Simulation summary

Crystal & Method & Remark & Rate per path of descending the step by a hop (25 °C) [s⁻¹] & Rate per path of descending the step by a hop (100 °C) [s⁻¹] & Rate per path of descending the step by a hop (250 °C) [s⁻¹] & Rate per path of descending the step by a hop (400 °C) [s⁻¹] \\
\hline
a single Cu adatom at an A step (with a square microfacet), with Al in every second site of its edge, of Cu(111) & transition-state theory on RPBE with r2SCAN+rVV10's prefactor & the same calculation in r2SCAN+rVV10 missed its lab check on barriers; the added element's arrangement is assumed & 3.8e+08 & 2.2e+09 & 1.6e+10 & 4.9e+10 \\